Compound & Space group & System & Theory & Remark & Result \\
\hline
NbNi$_2$Ti & #74 & - & DFT-PBEsol & - & incompressibility 188 GPa \\
AlGeO$_3$ (10-10) surface & #162 & 8.4 Å film & DFT-HSE06 & - & E$_{surf}$ 1.35 J m⁻² \\
Y2Pt2Pd4B & I4/mmm & Ti substituting for Y, 25% Ti & HISS & - & N(E) within ~0.4 eV of E$_F$ 0.249 states/eV per atom; degree of spin polarisation around E$_F$ 5.36 %; total spin magnetic moment of the cell 2.082 Bohr magnetons; largest atomic spin magnetic moment 1.516 Bohr magnetons \\
Cu$_4$Hf$_3$Si$_2$ & #189 & neutral copper-site vacancy (9-fold site), 27-atom cell & DFT-PBEsol & - & N(E) within ~0.4 eV of E$_F$ 0.379 states/eV per atom \\
AlCuV (001) surface & #129 & 8.4 Å film & PBEsol+DMFT & - & calculated band gap 0.00 eV \\
BiGeTe$_3$ & #2 & arsenic-on-germanium substitution, 1 in 6 & DFT-HSE06 & doubtful: it includes the strain energy of another functional's geometry & ΔE$_{sub}$ -0.11 eV \\
Nb5SeO & Cmmm & - & optB88-vdW & doubtful: it includes the strain energy of another functional's geometry & heat of formation -0.72 eV/atom \\
Ba$_4$GeI$_2$Te & #10 & neutral germanium antisite on the tellurium site, 32-atom cell & DFT-r2SCAN & - & mean outward NN displacement Δr around the defect -0.162 Å; largest displacement of a host atom 0.216 Å \\
Al$_3$BGaInP$_6$ & #8 & - & DFT-HSE06 & - & calculated band gap 1.55 eV \\
InIrRhZr & #119 & neutral rhodium-site vacancy, 32-atom cell, from the pure elements & DFT-r2SCAN & - & formation enthalpy 1.65 eV \\
FeRhSe2 & P-4m2 & sheet, 3 layers & r2SCAN+D3(BJ) & - & cleaving energy 0.52 J m⁻² \\
La2TiIr4Ge3 & P-4m2 & - & DFT-r2SCAN & - & N(E) within ~0.4 eV of E$_F$ 0.631 states/eV per atom \\